Calculations on a surface Ta atom (bonded to H and 10 Ta, and to Si of the adsorbate; 0.1 Å above the adsorbate-free surface's top heavy atom) beside the adsorbed product of the step SiH2Cl* → SiH2* + Cl* (earlier: SiH2Cl2 dissociates at its bond to Cl) on bare (110)-oriented tantalum surface (coverage 0.81 per nm²) with RPBE ΔSCF on r2SCAN+rVV10 geometries (remark: its lab check passed, but had no case like this; the product may have lower forms) yield a core-level Ta 4f7/2 binding energy (from the Fermi level, calibrated to one measured line) of 21.94 eV and a core-level Ta 4f7/2 binding-energy shift (relative to the substrate's own line) of 0.37 eV. With r2SCAN ΔSCF on r2SCAN+rVV10 geometries, we obtain for a surface Ta atom (bonded to 5 N, and to N of the adsorbate; 0.5 Å below the adsorbate-free surface's top heavy atom; one of 3 alike) beside intact adsorbed Hf(NEtMe)4 on uncovered, distorted (100) face of TaN in its cubic phase (coverage 0.65 per nm²) (remark: its lab check passed, but had no case like this; the thin slab distorts; the surface is metastable, as it has a lower form; the slab is probably too thin, so it may be 0.4 eV off; its calibration, in a metal, may not carry over) a core-level Ta 4f7/2 binding energy (from the Fermi level, calibrated to one measured line) of 23.97 eV.